Formula & Symmetry & Theory & Result \\
\hline
LaScAs$_2$O$_8$ & P$\bar{3}$m1 & r2SCAN & electrons per atom (filled shells, La 5d) 1.0; band centre from the valence band top (filled shells, La 5d) -2.41 eV; electrons per atom (filled shells, La 4f) 0.2; band centre from the valence band top (filled shells, La 4f) -1.48 eV; electrons per atom (filled shells, Sc 3d) 1.1; band centre from the valence band top (filled shells, Sc 3d) -3.17 eV \\
Mn$_4$MoTi$_5$ & P4/mmm & r2SCAN & electrons per atom (filled shells, Ti 3d) 2.9; band centre from the Fermi level (filled shells, Ti 3d) -1.60 eV; electrons per atom (filled shells, Mo 4d) 5.6; band centre from the Fermi level (filled shells, Mo 4d) -1.82 eV; electrons per atom (filled shells, Mn 3d) 5.8; band centre from the Fermi level (filled shells, Mn 3d) -2.27 eV \\
PuBi$_2$K$_3$Te$_6$ & C2/m & r2SCAN+rVV10 & electrons per atom (filled shells, K 3p) 6.0; band centre from the valence band top (filled shells, K 3p) -13.93 eV; electrons per atom (filled shells, Bi 6s) 2.0; band centre from the valence band top (filled shells, Bi 6s) -10.48 eV; electrons per atom (filled shells, Bi 6p) 2.4; electrons per atom (filled shells, Pu 6d) 2.1 \\
C$_2$H$_7$N$_4$O$_5$PZn & P2$_1$/c & r2SCAN+rVV10 & electrons per atom (filled shells, O 2p) 5.1; band centre from the valence band top (filled shells, O 2p) -2.74 eV; electrons per atom (filled shells, N 2p) 4.1; band centre from the valence band top (filled shells, N 2p) -5.22 eV; electrons per atom (filled shells, H 1s) 0.5; band centre from the valence band top (filled shells, H 1s) -7.56 eV \\
YPdPtSi2 & P4/nmm & r2SCAN & electrons per atom (filled shells, Y 4d) 2.1; band centre from the Fermi level (filled shells, Y 4d) -2.77 eV; electrons per atom (filled shells, Pd 4d) 9.3; band centre from the Fermi level (filled shells, Pd 4d) -3.94 eV; electrons per atom (filled shells, Pt 5d) 8.9; band centre from the Fermi level (filled shells, Pt 5d) -4.89 eV \\
Co$_2$Y$_3$Ge$_7$ & Cmmm & r2SCAN & electrons per atom (filled shells, Y 4d) 2.2; band centre from the Fermi level (filled shells, Y 4d) -3.00 eV; electrons per atom (filled shells, Co 3d) 8.0; band centre from the Fermi level (filled shells, Co 3d) -1.95 eV; electrons per atom (filled shells, Ge 4s) 1.4; band centre from the Fermi level (filled shells, Ge 4s) -8.78 eV \\
GaNiTm & Pnma & r2SCAN & electrons per atom (filled shells, Ga 4p) 2.5; band centre from the Fermi level (filled shells, Ga 4p) -2.56 eV \\
Sr2Au4In5 & Immm & r2SCAN & electrons per atom (filled shells, Au 5d) 9.7; band centre from the Fermi level (filled shells, Au 5d) -4.69 eV; electrons per atom (filled shells, In 5s) 1.3; band centre from the Fermi level (filled shells, In 5s) -5.49 eV; electrons per atom (filled shells, In 5p) 2.3; band centre from the Fermi level (filled shells, In 5p) -3.02 eV \\
SnMoNb$_2$ & P4$_2$/mmc & r2SCAN & electrons per atom (filled shells, Nb 4d) 4.3; band centre from the Fermi level (filled shells, Nb 4d) -1.91 eV; electrons per atom (filled shells, Mo 4d) 5.3; band centre from the Fermi level (filled shells, Mo 4d) -1.96 eV; electrons per atom (filled shells, Sn 5s) 1.2; band centre from the Fermi level (filled shells, Sn 5s) -8.43 eV \\
AgCu$_4$Zr & F$\bar{4}$3m & r2SCAN & electrons per atom (filled shells, Zr 4d) 3.3; band centre from the Fermi level (filled shells, Zr 4d) -2.68 eV; electrons per atom (filled shells, Cu 3d) 9.7; band centre from the Fermi level (filled shells, Cu 3d) -3.26 eV; electrons per atom (filled shells, Ag 4d) 9.7; band centre from the Fermi level (filled shells, Ag 4d) -5.36 eV \\
Pd$_3$Y$_2$Ge$_5$ & Ibam & r2SCAN & electrons per atom (filled shells, Ge 4p) 2.8; band centre from the Fermi level (filled shells, Ge 4p) -3.82 eV \\
Sc10Si3Sb3 & P-62m & r2SCAN & electrons per atom (filled shells, Sb 5p) 3.9; band centre from the Fermi level (filled shells, Sb 5p) -3.59 eV \\
ZrTiRh & Imma & r2SCAN & electrons per atom (filled shells, Zr 4d) 3.0; band centre from the Fermi level (filled shells, Zr 4d) -1.81 eV; electrons per atom (filled shells, Ti 3d) 2.9; band centre from the Fermi level (filled shells, Ti 3d) -1.75 eV; electrons per atom (filled shells, Rh 4d) 8.2; band centre from the Fermi level (filled shells, Rh 4d) -3.20 eV \\
MnSc$_2$Ge$_2$ & P4/mbm & r2SCAN & electrons per atom (filled shells, Ge 4p) 3.3; band centre from the Fermi level (filled shells, Ge 4p) -3.05 eV \\
NpAc$_3$N$_4$ & Pmn2$_1$ & r2SCAN & electrons per atom (filled shells, Ac 6d) 1.4; band centre from the Fermi level (filled shells, Ac 6d) -3.02 eV; electrons per atom (filled shells, Ac 5f) 0.3; band centre from the Fermi level (filled shells, Ac 5f) -2.81 eV; electrons per atom (filled shells, Np 6d) 1.8; band centre from the Fermi level (filled shells, Np 6d) -3.09 eV \\
Zn$_2$Ba$_2$F$_9$ & Pnma & r2SCAN & electrons per atom (filled shells, Ba 5p) 6.0; band centre from the Fermi level (filled shells, Ba 5p) -9.19 eV; electrons per atom (filled shells, Zn 3d) 9.8; band centre from the Fermi level (filled shells, Zn 3d) -4.05 eV; electrons per atom (filled shells, F 2p) 5.8; band centre from the Fermi level (filled shells, F 2p) -2.18 eV \\
C$_{13}$H$_{15}$ClN$_4$O$_3$ & P1 & r2SCAN+rVV10 & electrons per atom (filled shells, N 2p) 3.6; band centre from the valence band top (filled shells, N 2p) -4.22 eV; electrons per atom (filled shells, Cl 3p) 5.0; band centre from the valence band top (filled shells, Cl 3p) -3.19 eV \\
NbSi & P2$_1$3 & r2SCAN & electrons per atom (filled shells, Nb 4d) 4.3; band centre from the Fermi level (filled shells, Nb 4d) -2.29 eV; electrons per atom (filled shells, Si 3p) 2.7; band centre from the Fermi level (filled shells, Si 3p) -2.99 eV \\
AuLaAs & P6$_3$/mmc & r2SCAN & electrons per atom (filled shells, La 5d) 2.1; band centre from the Fermi level (filled shells, La 5d) -3.03 eV; electrons per atom (filled shells, La 4f) 0.2; band centre from the Fermi level (filled shells, La 4f) -2.56 eV; electrons per atom (filled shells, Au 5d) 9.5; band centre from the Fermi level (filled shells, Au 5d) -5.18 eV \\
Ga$_2$Ca$_6$Sb & Immm & r2SCAN & electrons per atom (filled shells, Sb 5p) 4.7; band centre from the Fermi level (filled shells, Sb 5p) -2.62 eV \\
AgAcS$_2$ & P2$_1$/c & r2SCAN & electrons per atom (filled shells, Ag 4d) 9.8; band centre from the valence band top (filled shells, Ag 4d) -3.44 eV; electrons per atom (filled shells, Ac 6d) 1.8; electrons per atom (filled shells, Ac 5f) 0.5; band centre from the valence band top (filled shells, Ac 5f) -2.67 eV; electrons per atom (filled shells, S 3p) 4.7 \\
NbTaLa$_2$N$_5$ & Cmc2$_1$ & r2SCAN & electrons per atom (filled shells, La 5d) 1.4; band centre from the Fermi level (filled shells, La 5d) -4.05 eV; electrons per atom (filled shells, La 4f) 0.2; band centre from the Fermi level (filled shells, La 4f) -3.17 eV; electrons per atom (filled shells, Ta 5d) 2.8; band centre from the Fermi level (filled shells, Ta 5d) -4.57 eV \\
SmAuSn & P63mc & r2SCAN & electrons per atom (filled shells, Sn 5p) 3.1; band centre from the Fermi level (filled shells, Sn 5p) -3.06 eV \\
SrCoCmO$_4$ & I4mm & r2SCAN+U & electrons per atom (filled shells, O 2p) 5.0; band centre from the valence band top (filled shells, O 2p) -2.51 eV \\
Rh$_5$NbMg$_2$B$_2$ & P4/mbm & r2SCAN & electrons per atom (filled shells, Nb 4d) 4.0; band centre from the Fermi level (filled shells, Nb 4d) -3.42 eV; electrons per atom (filled shells, Rh 4d) 8.3; band centre from the Fermi level (filled shells, Rh 4d) -3.32 eV; electrons per atom (filled shells, B 2p) 2.5; band centre from the Fermi level (filled shells, B 2p) -4.84 eV \\
Al$_{12}$PdSc$_3$ & P4/mmm & r2SCAN & electrons per atom (filled shells, Sc 3d) 2.2; band centre from the Fermi level (filled shells, Sc 3d) -2.10 eV; electrons per atom (filled shells, Pd 4d) 9.3; band centre from the Fermi level (filled shells, Pd 4d) -4.32 eV; electrons per atom (filled shells, Al 3p) 2.2; band centre from the Fermi level (filled shells, Al 3p) -3.90 eV \\
Ba3InAlGe2 & Imm2 & r2SCAN & electrons per atom (filled shells, Ba 5p) 6.0; band centre from the Fermi level (filled shells, Ba 5p) -14.02 eV; electrons per atom (filled shells, In 5s) 1.2; band centre from the Fermi level (filled shells, In 5s) -5.75 eV; electrons per atom (filled shells, In 5p) 2.5; band centre from the Fermi level (filled shells, In 5p) -2.38 eV \\
Co$_2$Fe$_2$V$_2$GeSi & P$\bar{4}$m2 & r2SCAN & electrons per atom (filled shells, V 3d) 3.9; band centre from the Fermi level (filled shells, V 3d) -2.71 eV; electrons per atom (filled shells, Fe 3d) 7.0; band centre from the Fermi level (filled shells, Fe 3d) -2.03 eV; electrons per atom (filled shells, Co 3d) 7.9; band centre from the Fermi level (filled shells, Co 3d) -2.47 eV \\
Al$_2$CuSe$_4$ & I$\bar{4}$2m & r2SCAN & electrons per atom (filled shells, Cu 3d) 9.6; band centre from the Fermi level (filled shells, Cu 3d) -1.91 eV; electrons per atom (filled shells, Al 3p) 1.7; electrons per atom (filled shells, Se 4p) 4.6; band centre from the Fermi level (filled shells, Se 4p) -2.75 eV \\
NiTeO$_4$ & P2/m & r2SCAN+U+rVV10 & electrons per atom (filled shells, Ni 3d) 8.2; band centre from the valence band top (filled shells, Ni 3d) -2.69 eV; electrons per atom (filled shells, Te 5s) 0.8; band centre from the valence band top (filled shells, Te 5s) -10.37 eV; electrons per atom (filled shells, Te 5p) 1.3; band centre from the valence band top (filled shells, Te 5p) -6.27 eV \\
WVNb$_6$ & Amm2 & r2SCAN & electrons per atom (filled shells, Nb 4d) 4.3; band centre from the Fermi level (filled shells, Nb 4d) -1.78 eV; electrons per atom (filled shells, V 3d) 3.8; band centre from the Fermi level (filled shells, V 3d) -1.44 eV; electrons per atom (filled shells, W 5d) 4.9; band centre from the Fermi level (filled shells, W 5d) -1.93 eV \\
AuSb2As & R-3m & r2SCAN & electrons per atom (filled shells, As 4s) 1.8; band centre from the Fermi level (filled shells, As 4s) -10.88 eV; electrons per atom (filled shells, As 4p) 3.4; band centre from the Fermi level (filled shells, As 4p) -3.53 eV \\